Simulation summary

When the initial uptake of bis(ethylcyclopentadienyl)ruthenium with no inhibitor on bare Ta(110) versus methylated amorphous SiO2 (SiOCH model) with 2.8 Si-CH3 per nm² and 1.4 OH per nm² (p_precursor = 10 Pa) is calculated with transition-state theory on rev-vdW-DF2//r2SCAN+rVV10 (no better than guessing on published processes) (remark: this method missed its lab check on sticking probabilities; first steps on ideal surfaces, not a film's selectivity; one patch of a glass that a learned potential made; the slab may have a lower form; this approach missed its lab check on selectivity; uptake on SiOCH may be too high; uptake on Ta(110) may be too high), the log10 of the uptake rate on Ta(110) over that on SiOCH (250 °C) is 17.8 and the log10 of the uptake rate on Ta(110) over that on SiOCH (350 °C) is 15.0.